Simulation summary

According to DFT-PBEsol, a film with its surfaces parallel to the (010) planes of LuYO4 (about 7 Å thick (on the ordered crystal's own axes), with La for the outermost Lu) has an electron affinity (EA) of 1.15 eV.
At the DFT (LDA) level, a 2D form of h-BN (3 layers) shows an electron affinity (EA) of 1.95 eV. Measurements on BN (cubic, F-43m) find an electron affinity of -0.3 eV.
According to HSEsol, a V(Mo)× center (next to 5 S and 1 Te) in a sheet of Mo3S5Te (27-atom cell) (remark: doubtful) has an electron affinity (EA) of 4.90 eV.
According to DFT (LDA), the MgNiO3(0001) surface (R-3) (18.0 Å film) (remark: doubtful: the cell may not be fully relaxed) has an electron affinity (EA) of 6.47 eV.
According to DFT-r2SCAN, the CdHg2S2Se(010) surface (Cmc21) (7.3 Å film) has an electron affinity (EA) of 4.59 eV.
At the r2SCAN+D3(BJ)-ATM level, the (11-20) surface of Cs2Rb2HgBi2 (R-3m) (15.9 Å film) shows an electron affinity (EA) of 2.17 eV.
At the DFT-HSE06 level, the (010) surface of fergusonite LuNbO4 (C2/c) (10.8 Å film) shows an electron affinity (EA) of 3.17 eV.
At the DFT-PBEsol level, the (010) surface of K2HgTe2 (C2/m) (10.6 Å film) shows an electron affinity (EA) of 3.00 eV.
According to DFT-PBEsol, the GaP(001) surface (P42/mnm) (7.7 Å film) has an electron affinity (EA) of 4.09 eV. Measurements on GaP (F-43m) find an electron affinity of 4 eV (300 K).
According to HISS, the ordered Sr0.8Ca0.2O(110) surface (I4/m) (5.6 Å film) has an electron affinity (EA) of 0.95 eV.
At the r2SCAN+D3(BJ) level, a sheet of Bi4Sb2S2Te7 (P1) (1 layer) (remark: doubtful) shows an electron affinity (EA) of 4.63 eV.
According to DFT-PBEsol, the (001) surface of Sr3GeO (Pnma) (7.1 Å film) has an electron affinity (EA) of 1.95 eV.